First-principles data

Compound & System & Method & Remark & Open-circuit longitudinal sound velocity along the c axis [km/s] \\
\hline
wurtzite GaN with 16.7% Gd on the cation sublattice & (0001) film at 0% biaxial strain, one quasi-random Ga40Gd8N48 cell & DFT (LDA) & not checked against measurements & 6.68 \\
w-Al$_{0.67}$Sc$_{0.33}$N with 4.17% of the anion sites occupied by C and 4.17% by O & stress-free, one quasi-random Al32Sc16C2N44O2 cell & DFT-PBEsol & - & 8.50 \\
wurtzite Al0.75Sc0.25N with P on 4.17% of the anion sites & stress-free, one quasi-random Al36Sc12P2N46 cell & DFT-r2SCAN & - & 9.48 \\
wurtzite ZnO with uncompensated vacancies on 2.08% of the O sites & stress-free, Zn48O47 cell & DFT-r2SCAN & not checked against measurements & 6.33 \\